Calculated properties

Calculations on the (0001) surface of hcp Co (space group P63/mmc) (5.9 Å film) with DFT-PBEsol yield a magnetic moment of 1.71 Bohr magnetons per atom.
With DFT-PBEsol, we obtain for FeNi2ZnAl2 (space group Pm, monoclinic) a magnetic moment of 0.06 Bohr magnetons per atom.